Compound; Symmetry; System; Functional; Longest distance from Se to its first shell of neighbours [Å]; Strain normal to the (010) plane [%]
Ag2HgSiSe3Te; Cm; -0.75% biaxial strain in the (010) plane; DFT-HSE06; 2.781; 0.788